Formula & Symmetry & Theory & Remark & θ$_{D}$ from the mean sound velocity [K] \\
\hline
NbPtCu & P-6m2, no. 187 & PBEsol & - & 346.1 \\
La2CoAlO6 & R-3 & PBEsol & - & 441.2 \\
K$_{4}$Ag$_{2}$SbBi & Amm2, no. 38 & PET-OMAD-S (machine-learned potential) & - & 155.8 \\
Ag$_{3}$TeSe$_{4}$ & Pmn2$_{1}$, no. 31 & PBEsol & - & 97.68 \\
Ca$_{2}$Pd$_{3}$ & Cmce, no. 64 & PBEsol & - & 260.7 \\
NbPb$_{2}$ & Fddd, no. 70 & r²SCAN & - & 219.2 \\
Pb2HgS2I2 & C2/m & PBEsol & - & 125.2 \\
BaCaRuAlO$_{6}$ & F-43m, no. 216 & r²SCAN & not the ground state & 635.4 \\
Hg$_{2}$Zn$_{3}$CdS$_{2}$Se$_{4}$ & P1, no. 1 & HSE06 & - & 221.6 \\
Al$_{8}$N$_{4}$P$_{2}$SbAs & Pm, no. 6 & MACE-MPA-0 (machine-learned potential) & - & 445.0 \\
NiSbAs & Pmn21 & LDA & - & 332.9 \\
Hf$_{2}$Ti$_{4}$In$_{3}$ & C2/m, no. 12 & PBEsol & - & 313.1 \\
LaIrPd & Imma, no. 74 & HSE06 & - & 235.3 \\
InGa$_{2}$BAs$_{4}$ & R3m, no. 160 & PBEsol & - & 319.6 \\
W2OsTe4 & P-1 & PET-OMAD-S (machine-learned potential) & - & 175.1 \\
CuAgAl$_{2}$Te$_{4}$ & I-4, no. 82 & PET-OMat-S (machine-learned potential) & - & 204.7 \\